DFT results

GeSSe in P3m1, two-dimensional structure, 2 layers by SCAN (remark: doubtful) → electron affinity 5.57 eV
trigonal Te in P3121, (0001) surface, 10.0 Å film by BLYP → work function 4.19 eV; vs experiment: Te (P3121): work function 4.65 eV (photoelectric)
ordered Hf0.5Ti0.5Ge in Amm2, (010)-oriented surface, 7.6 Å film by PBEsol → surface energy 1.80 J/m2
AlGa2Sb3 in Imm2, (100)-oriented surface, 8.7 Å film by optB88-vdW → electron affinity 3.88 eV
Ga4TeSe3 in P3m1, Cl substituting for Se (site 2 of 3), 3.7% Cl by PBEsol+D3 → calculated widest gap near the Fermi level 0.283 eV, calculated gap between filled and empty levels 0.000 eV
CoFe3 in R-3m, Zn substitutional on Co, 20% Zn by LDA → density of states within about 0.4 eV of the Fermi level 1.063 states/eV per atom, spin polarisation near the Fermi level -1.81 %, net spin moment of the cell 38.39 μB, largest spin moment on one atom 2.168 μB
YCBr in C2/m, two-dimensional structure, 2 layers by optB86b-vdW → work function 4.69 eV
SnC in P6_3mc, B substitutional on C (site 2 of 2), 6.25% B by PBEsol → calculated widest gap near the Fermi level 0.548 eV, calculated gap between filled and empty levels 0.000 eV
RuReB4 in P-6m2, Mn substitutional on Ru, 1 in 4 by r2SCAN → density of states within about 0.4 eV of the Fermi level 0.198 states/eV per atom
TiO2 in P3121, (10-11) surface, 7.8 Å film by PET-OMAD-S (machine-learned potential) → surface energy 0.27 J/m2; vs experiment: TiO2 (rutile, P42/mnm): mean surface energy 2.2 J/m² (calorimetry)
ordered Ga0.5Al1.5O3 in R3, neutral Al monovacancy (site 3 of 3), 40-atom cell by PBEsol → calculated gap between filled and empty levels 0.000 eV
BN in Fmm2 by rev-vdW-DF2 → lattice constant a 2.514 Å, lattice constant b 6.598 Å, lattice constant c 4.348 Å, density 2.286 g/cm³, mean distance to the nearest neighbour 1.450 Å, mean spacing of the layers 3.299 Å; vs experiment: BN (zincblende, F-43m): density 3.45 g/cm³ (experimental, not X-ray)
WSeTe, neutral W-on-Te antisite in a sheet, under +1.2% of biaxial strain in its plane, 36-atom cell by LDA → net spin moment of the cell 2 μB, largest spin moment on one atom 0.998 μB
TaSiC2 in R3m by PBE (remark: doubtful: it includes the strain energy of another functional's geometry) → energy of formation 0.06 eV/atom
ordered InTe0.25Se0.5S0.25 in P3m1, neutral Se-on-In antisite defect (site 3 of 4), 32-atom cell by PBE+D3(BJ) → mean outward shift of the defect site's first shell of neighbours 0.219 Å, largest shift of a host atom 1.552 Å
ZrGeO4 in P4/nbm by r2SCAN → lattice constant a 5.135 Å, lattice constant c 4.697 Å
IrRu5 in R32, neutral Ir monovacancy, 24-atom cell, Ir-rich by MACE-MPA-0 (machine-learned potential) → defect formation energy 3.05 eV
Zn2CdTe3 in P3m1, (11-20)-oriented surface, 8.7 Å film by SevenNet-0 (machine-learned potential) → surface energy 0.17 J/m2
Ti2LaKO6 in Cm, neutral O monovacancy (site 2 of 4), 30-atom cell, from the pure elements by MACE-MPA-0 (machine-learned potential) → defect formation energy 4.18 eV
Pt2Ni in P-3m1 by EAM (force field) → volume 13.6 Å³/atom
InGaAs2 in P3m1, (11-20) surface, 10.5 Å film by r2SCAN+D4 → ionization energy 5.23 eV
ordered Ga0.75Al0.25Te0.125Se0.875 in P3m1, Si substitutional on Al (site 2 of 2), 16.7% Si by PBE+D3(BJ) → calculated widest gap near the Fermi level 0.201 eV, calculated gap between filled and empty levels 0.000 eV
awaruite (FeNi3) by revPBE → calculated band gap 0.00 eV
ordered ZrTa0.5Nb0.5N2 in Pmm2, Ti substitutional on Nb, 1 in 4 by PET-OMAD-S (machine-learned potential) → substitution energy -0.94 eV
Cd2Be in C2/c by PBE+D3(BJ) → density of states within about 0.4 eV of the Fermi level 0.264 states/eV per atom
HfTiO4 in P2/c by PBE → shortest distance between two atoms 1.932 Å
SbVS4 in P2/m, two-dimensional structure, 2 layers by PBE+D3(BJ) (remark: doubtful) → mean distance to the nearest neighbour 2.383 Å, height between the outermost atoms 8.377 Å, mean spacing of the layers 5.469 Å
rocksalt TiC, (110)-oriented surface, 7.6 Å film by MACE-MPA-0 (machine-learned potential) → surface energy 3.47 J/m2; vs experiment: TiC (Fm-3m): mean surface energy 1.19 J/m² (face)
W3TaSe8 in Pmm2, neutral Ta-on-W antisite defect (site 1 of 3), 24-atom cell by PBE+D3(BJ) → mean outward shift of the defect site's first shell of neighbours 0.029 Å, largest shift of a host atom 0.052 Å
MoW3Ta in Fmm2 by PET-OMat-S (machine-learned potential) → volume 16.4 Å³/atom
Ge3Sn in C2/m, (110) surface, 8.0 Å film, hydrogen-capped by WC (remark: doubtful: it includes the strain energy of another functional's geometry) → surface energy relative to the bulk and H2 molecules 0.293 J/m²
Ru2Rh in P-3m1, (10-10)-oriented surface, 11.7 Å film by PBE → work function 4.64 eV